ordered Ga0.4Al0.6P (#119), Ge-for-P substitution (Ge_P) (site 1 of 3), 1/25 substitution / DFT-HSE06 (remark: doubtful) / net spin magnetization integrated over the cell 1 μB
YSeO3F (#14), H-for-O substitution (H_O) (3-fold site), 1/12 substitution / DFT-r2SCAN / net spin magnetization integrated over the cell 1 μB
Cd3ZnSe3Te (Pmm2), neutral Cd vacancy (site 3 of 3), 32-atom cell / r²SCAN+rVV10 (remark: doubtful) / net spin magnetization integrated over the cell 0.317 μB / highest spin magnetic moment among all atomic sites 0.032 μB
Li14P2N6O3 (#147), neutral Li monovacancy (V_Li) (9-fold site), 25-atom simulation cell / DFT-r2SCAN / net spin magnetization integrated over the cell 1 μB / highest spin magnetic moment among all atomic sites 0.155 μB
β-gallium selenide, Pt-for-Ga substitution (Pt_Ga), 1/16 substitution / DFT (LDA) (remark: doubtful: the moment doesn't fit the electron count, so bands are partly filled on this k-mesh) / net spin magnetization integrated over the cell 0.557 μB / highest spin magnetic moment among all atomic sites 0.242 μB
CrSrF4 (#140), Cl-for-F substitution (Cl_F), 1/16 substitution / revTPSS / net spin magnetization integrated over the cell 16 μB / highest spin magnetic moment among all atomic sites 3.677 μB
FeCa2SbO6 (#14), neutral He at an interstitial site (He_i), 40-atom simulation cell / DFT-r2SCAN (remark: not the ground state) / net spin magnetization integrated over the cell 20 μB / highest spin magnetic moment among all atomic sites 4.060 μB
Zn5Cd5S8Te2 (#1), Sb-for-Cd substitution (Sb_Cd) (site 5 of 5), 1/10 substitution / DFT (LDA) (remark: doubtful: the moment doesn't fit the electron count, so bands are partly filled on this k-mesh) / net spin magnetization integrated over the cell 0.889 μB / highest spin magnetic moment among all atomic sites 0.502 μB
HfPt2S3Se3 (P3m1), Sb substituting for Se (site 2 of 3), 1 in 12 / DFT (LDA) (remark: doubtful) / net spin magnetization integrated over the cell 0.000 μB / highest spin magnetic moment among all atomic sites 0.000 μB
Bi4SnS7 (#164), As-for-S substitution (As_S) (site 2 of 4), 1/21 substitution / rVV10 (remark: doubtful) / net spin magnetization integrated over the cell 0.331 μB / highest spin magnetic moment among all atomic sites 0.044 μB
MnPd2O6 (P-31m), neutral Pd vacancy, 27-atom cell / rVV10 / net spin magnetization integrated over the cell 5 μB / highest spin magnetic moment among all atomic sites 1.539 μB
VP2O7 (P21), Nb substituting for V, 1 in 4 / AM05 / net spin magnetization integrated over the cell 4 μB / highest spin magnetic moment among all atomic sites 1.328 μB